Computed values

rhombohedral Fe3 Si2 [R-3m, rhombohedral] was studied in SCAN+rVV10, where its density of states within about 0.2 eV of the Fermi level equals 0.543 states/eV per atom, its spin polarisation near the Fermi level equals -21.68 % and its largest spin moment on one atom equals 1.903 μB. rhombohedral Be3 Pb4 S3 Se4 [R3m, rhombohedral] was studied in HSE, where its computed band gap equals 0.56 eV. Within HSE, IrPd [I41/amd] is found to have an energy of formation of 0.15 eV/atom. monoclinic Cs4 Ir1 S4 [C2/m, monoclinic] was studied in r²SCAN (remark: not the ground state), where its net moment equals 0.33 μB/atom. triclinic Br2 Cl4 Ir1 Li2 [P-1, triclinic] (-1% (001) biaxial strain) was studied in DFT-LDA, where its density of states within about 0.2 eV of the Fermi level equals 0.743 states/eV per atom. Within MACE-MPA-0 (machine-learned potential), γ-MoC [P-6m2] is found to have a shear modulus (Hill average) of 146.3 GPa, a Young's modulus (Hill average) of 387.4 GPa, an elastic constant C11 of 548.4 GPa, an elastic constant C12 of 225.7 GPa, an elastic constant C13 of 258.2 GPa and an elastic constant C33 of 758.3 GPa. Within MACE-MPA-0 (machine-learned potential), Z-phase NbCrN (under uniaxial strain of +1% in the [110] direction, other dimensions fixed) is found to have an energy relative to the unstrained cell of 1.889 meV/atom and a uniaxial stress, positive in tension of 5.248 GPa. tetragonal As3 Be4 Cs1 [P4/mmm, tetragonal] (-3% uniaxial strain parallel to [001]) was studied in HSE, where its volume equals 18.3 Å³/atom. Within rev-vdW-DF2, monoclinic In4 N2 P1 Sb1 [Cm, monoclinic] is found to have a volume of 23.1 Å³/atom. Within MACE-MPA-0 (machine-learned potential), monoclinic As3 Au1 O8 [C2/m, monoclinic] is found to have a lowest optical phonon at the zone centre (negative if imaginary) of -65.21 cm⁻¹. Within HSE, orthorhombic Ag1 Ba1 Lu1 S3 [Cmcm, orthorhombic] (+1% (001) biaxial strain) is found to have a computed smallest direct gap of 2.816 eV. Within GGA-PBEsol, rhombohedral Ag1 Co1 Nb4 W2 [R-3m, rhombohedral] (fixed Nb4W2CoCu cell) is found to have a density of states within about 0.2 eV of the Fermi level of 0.720 states/eV per atom, a spin polarisation near the Fermi level of 16.29 % and a largest spin moment on one atom of 0.963 μB. Within HSE12, Al2TeSe2 [P1] is found to have a computed band gap of 3.20 eV. Within rSCAN, orthorhombic Al1 B4 Mn2 W1 [Pmmm, orthorhombic] is found to have a density of states within about 0.2 eV of the Fermi level of 0.345 states/eV per atom, a spin polarisation near the Fermi level of -39.21 % and a largest spin moment on one atom of 2.077 μB. hexagonal Ag2 F6 U1 [P-62m, hexagonal] was studied in SevenNet-0 (machine-learned potential), where its bulk modulus equals 61 GPa. monoclinic Hf2 Se4 Te2 Zr1 [Cm, monoclinic] was studied in r2SCAN+D3(BJ), where its volume equals 27.3 Å³/atom. tetragonal Mg2 Pb2 S1 Se3 [P4mm, tetragonal] was studied in HSE, where its volume equals 24.7 Å³/atom. Within r²SCAN, rhombohedral Ga1 Hf2 Mn3 [R-3m, rhombohedral] (at 10 GPa) is found to have a computed band gap of 0.00 eV. PbVS3 [Cmc21] was studied in HSE, where its computed band gap equals 1.43 eV. Within mBEEF, hexagonal N2 W1 Zn1 [P63mc, hexagonal] is found to have a density of states within about 0.2 eV of the Fermi level of 0.029 states/eV per atom. Within HSEsol, γ-SeO2 [Pmc21, orthorhombic] (-1% (001) biaxial strain) is found to have a computed band gap of 5.07 eV. monoclinic ordered Ta0.5Nb0.5N [Cm, monoclinic] was studied in PET-OMAD-S (machine-learned potential), where its energy of formation equals -0.89 eV/atom. Within B3LYP, La2TaNbN4O2 [Pm] is found to have a computed band gap of 2.52 eV. Within HSE, trigonal Hf1 Mo1 S6 Sn1 [P3m1, trigonal] is found to have a density of states within about 0.2 eV of the Fermi level of 0.156 states/eV per atom. Within HSE, monoclinic Mn1 Ni1 O7 V2 [C2, monoclinic] (-1.5% uniaxial strain parallel to [001]) (remark: not the ground state; doubtful: it relaxed to a cell whose proportions differ from the given one's by over 8%) is found to have a largest spin moment on one atom of 4.358 μB, an energy relative to the unstrained cell of 0.824 meV/atom and a uniaxial stress, positive in tension of -1.450 GPa. Within r²SCAN, hexagonal Ag1 Cu1 Mg3 Y3 Zn1 [P-6, hexagonal] is found to have a computed band gap of 0.00 eV. orthorhombic Nb1 Ni1 Si3 Ti1 [Amm2, orthorhombic] was studied in GGA-PBEsol, where its computed band gap equals 0.00 eV. orthorhombic C1 Hf4 N1 [Cmmm, orthorhombic] was studied in HSE (remark: doubtful: it includes the strain energy of another functional's geometry), where its energy of formation equals -1.05 eV/atom. Within evGW@r2SCAN, GaAlPAs [Pmm2] is found to have a computed smallest direct gap of 2.355 eV. tetragonal Al1 Co1 Ti2 [I4/mmm, tetragonal] was studied in PET-OMat-S (machine-learned potential), where its shear modulus (Hill average) equals 62.36 GPa, its Young's modulus (Hill average) equals 161.1 GPa, its elastic constant C11 equals 197.8 GPa, its elastic constant C12 equals 85.67 GPa, its elastic constant C13 equals 105.7 GPa and its elastic constant C33 equals 171.3 GPa. Within TASK, tetragonal O2 Y1 [P42/mnm, tetragonal] is found to have a reflectance at 589 nm of 71.74 %, a refractive index at 589 nm of 0.281, an extinction coefficient at 589 nm of 1.527, a refractive index at 193 nm of 1.655 and an extinction coefficient at 193 nm of 0.001. Within rVV10, CdPb2Br6 [R-3m] is found to have a hole mass (harmonic mean over directions) of 0.826 m_e, a shear modulus (Hill average) of 7.80 GPa, a Young's modulus (Hill average) of 20.67 GPa, an elastic constant C11 of 35.70 GPa and an elastic constant C12 of 15.29 GPa.